First-principles data

Formula, Space group, Case, Method, Remark, Result
"Si(110), with one H on each top Si atom", -, "etch step (*Si)(*SiH)2Si• + NF3(g) → (*Si)(*SiH)2SiF + NF2(g) (the dangling bond taking F from NF3), 1.25 nm² cell", RPBE//r2SCAN+rVV10, r2SCAN+rVV10 missed its lab check on barriers; semilocal DFT tends to lower or remove radicals' barriers, "activation barrier (from the adsorbed state) 0.11 eV; transition-state energy (relative to the separated reactants) 0.18 eV; reverse barrier (from the adsorbed products) 3.11 eV; overall barrier (largest rise from any state to a later one, desorption included) 0.18 eV"
OsAl, "Pm-3m, No. 221", "free-standing [100] nanowire (d = 1.47 nm), modeled as a periodic Al19Os19 cell of 38 atoms", PBEsol on rescaled r2SCAN geometries, functionals differ widely on its moments, density of states at the Fermi level 0.923 states/(eV atom)
pristine GaAs (110) facet, -, "surface Ga atom (bonded to 3 As, and to N of the adsorbate; 0.2 Å below the adsorbate-free surface's top heavy atom) beside intact adsorbed SiH(NMe2)3, surface coverage 0.74 nm⁻²", r2SCAN ΔSCF on r2SCAN+rVV10 geometries, "its lab check passed, but had no case like this", core-level Ga 2p3/2 binding-energy shift (relative to the substrate's own line) 0.08 eV; initial-state part of the Ga 2p3/2 shift (relative to the substrate's own line) -0.19 eV; final-state (screening) part of the Ga 2p3/2 shift (relative to the substrate's own line) 0.27 eV
gas-phase reaction [RhCl(CO)2]2 → 2 RhCl(CO)2, -, -, PBE0-D3(BJ), not checked against measurements, dissociation enthalpy at 298 K 243.5 kJ/mol; reaction entropy at 298 K and 1 bar 203 J/(mol K)